DFT results

When non-crystalline (Ta$_2$O$_5$)$_{0.587}$(SiO$_2$)$_{0.222}$(GeO$_2$)$_{0.19}$ is calculated with r2SCAN with HSE06's shift (remark: a learned potential made the glass), the calculated E$_g$ (Tauc) is 4.88 eV and the n at 633 nm is 1.966.
When amorphous Hf62Zr20Si18 oxide is calculated with r2SCAN with HSE06's shift (remark: a learned potential made the glass), the calculated E$_g$ (Tauc) is 5.44 eV and the n at 633 nm is 2.000.
We ran r2SCAN with HSE06's shift on amorphous Si36B35Y29 oxide (remark: a learned potential made the glass) and found that its calculated E$_g$ (Tauc) is 6.57 eV and its n at 633 nm is 1.669.
We ran r2SCAN with HSE06's shift on non-crystalline (Al$_2$O$_3$)$_{0.575}$(SiO$_2$)$_{0.425}$ (remark: a learned potential made the glass) and found that its calculated E$_g$ (Tauc) is 5.89 eV and its n at 633 nm is 1.625.